Calculations on trigonal BiTiLaO₆ (P312, trigonal) with MACE-MPA-0 (machine-learned potential) yield a min. optical phonon freq. at Γ (imag. as negative) of 62.21 cm-1.
Calculations on Li3BaSr2P3 (R32) with GAM yield a heat of formation of -0.46 eV/atom.
Calculations on trigonal ZnHgBe₂Te₄ (P3m1, trigonal) with PBEsol yield a direction-averaged hole mass m_h (harmonic mean) of 0.244 m_0, a G_H of 24.38 GPa, a Hill Young's modulus E_H of 63.06 GPa, a C11 of 80.83 GPa and a C12 of 32.77 GPa.
With r²SCAN, we obtain for triclinic ZnMg₅S₂Se₂Te₂ (P1, triclinic) an average volume per atom of 26.5 A^3/atom.
Calculations on rhombohedral GaSF (R3m, rhombohedral) with HSE06+D3 yield a min. optical phonon freq. at Γ (imag. as negative) of 106.4 cm-1.
Calculations on rhombohedral CdPb₃S₂Se₂ (R3m, rhombohedral) with PBEsol yield a C13 of 48.36 GPa, a C33 of 85.98 GPa, a C44 of 33.10 GPa, a Poisson's ratio (Voigt–Reuss–Hill average) of 0.323, a longitudinal wave speed c_L in a polycrystal of 3.474 km s⁻¹ and a v_t (polycrystal) of 1.778 km s⁻¹.
With PBEsol, we obtain for rhombohedral AgNb₂C (R3̄m, rhombohedral) a θ_D from the mean sound velocity of 435.4 K.
Calculations on WMo3 (Immm) with SG4 yield an average volume per atom of 15.5 A^3/atom.
Calculations on rhombohedral GeC (R3m, rhombohedral) with r²SCAN yield a min. optical phonon freq. at Γ (imag. as negative) of 80.78 cm-1, an average ε_∞ of 7.585, a directionally averaged long-wavelength refractive index of 2.754 and a birefringence Δn (n_e − n_o) of 0.026.
Calculations on Mg2CdS3 (Cc) with r²SCAN yield an average volume per atom of 23.5 A^3/atom.
Calculations on NiAs-type TiAs (P6₃/mmc, hexagonal) (2 GPa) with optB88-vdW yield an average DOS within approximately ±0.2 eV of the Fermi level of 0.834 states/eV per atom and an average v_F of 2.861 10⁵ m/s.
With r²SCAN, we obtain for rhombohedral Rh₃Ca₂Sb (R3̄m, rhombohedral) an intrinsic resistivity at 300 K of 34.4 μΩ·cm.
With AM05, we obtain for trigonal MgAuLaSb₂ (P3m1, trigonal) a direction-averaged hole mass m_h (harmonic mean) of 0.135 m_0.
Calculations on tetragonal NbW₂Ta₃ (P4/mmm, tetragonal) with HSE06 yield an average DOS within approximately ±0.2 eV of the Fermi level of 0.827 states/eV per atom.
Calculations on MoP2 (Cmc21) (+4.5% shear strain between [001] and [010]) with r²SCAN yield an average DOS within approximately ±0.2 eV of the Fermi level of 0.163 states/eV per atom, a ħω_p (directional average) of 2.143 eV, an orientation-averaged ρλ product of 45.81 10⁻¹⁶ Ω m², a strain-induced change in total energy of 14.56 meV/atom and a τ of 6.997 GPa.
With r²SCAN, we obtain for tetragonal Pt₂Rb₃KH₄ (P4̄m2, tetragonal) (under uniaxial strain of -2.4% in the [100] direction) an average volume per atom of 25.8 A^3/atom.
Calculations on orthorhombic SnFeAg₂S₄ (Fmm2, orthorhombic) with vdW-DF-C09 yield a total magnetic moment per atom of 0.00 Bohr magnetons per atom.
With DD-r2SCANH, we obtain for rhombohedral Zn₃CaS₂Se₂ (R3m, rhombohedral) a computed band-gap energy of 2.82 eV.
Calculations on rhombohedral SrBaI₂Cl₂ (R3m, rhombohedral) with PBEsol (remark: doubtful: the cell and its end members may not have kept one structure) yield a mixing energy relative to BaSrCl₄ and BaSrI₄ in the R3̄m structure of 82.71 meV/atom.
With r²SCAN, we obtain for rhombohedral Sn₂Pb₃Se₅ (R3̄m, rhombohedral) (remark: without LO-TO splitting) a highest phonon wavenumber at q = 0 (without LO–TO splitting) of 154 cm-1.
With WC, we obtain for MgCd3S3Se (P3m1) an average volume per atom of 25.3 A^3/atom.
Calculations on triclinic Hg₂Cd₄S₄TeSe (P1, triclinic) ((001)-plane biaxial strain: +1.5%) with HSE06 yield a computed lowest direct bandgap of 1.115 eV.
Calculations on monoclinic AlGaNAs (Cc, monoclinic) with PET-OMat-S (machine-learned potential) yield a heat of formation of -0.50 eV/atom.
Calculations on orthorhombic FeKCsGeTe₄ (I222, orthorhombic) with r2SCAN+rVV10 yield an average electron effective mass of 0.45 m_0.